MnFe2PtNi2 (P4mm), +1% biaxial strain in the (001) plane by PBEsol+DMFT => largest lasting moment of a d shell in the paramagnet 3.449 μB, largest instantaneous moment of a d shell 3.628 μB
Ti3ZrBi2P2 (P-6m2), at 2.5 GPa by DFT-HSE06 => calculated band gap 0.0 eV
AgHfSi2 (P4/nmm, no. 129) by DFT-r2SCAN => volume 17 Å³/atom
TiMo2Co (Imm2), spins 90° spiral by DFT-PBEsol => mean distance to the nearest neighbour 2.584 Å
Zn2GeSiN4 (I-42m, no. 121) by TASK => calculated smallest direct gap 2.865 eV
CoSn2 (cobalt distannide) (I4/mcm, no. 140), ε = -2.25% along [001], all other strain components zero by DFT-r2SCAN => density of states within about 0.2 eV of the Fermi level 0.413 states/eV per atom, energy relative to the unstrained cell 6.290 meV/atom, uniaxial stress, positive in tension -5.199 GPa
CaCu3O4 (Cmmm), -1% uniaxial strain along [010] by DFT-PBEsol (remark: doubtful) => volume 12 Å³/atom
MnAgSi (P4/nmm, no. 129) by DFT-HSE06 (remark: doubtful) => lowest optical phonon at the zone centre (negative if imaginary) 49.13 cm⁻¹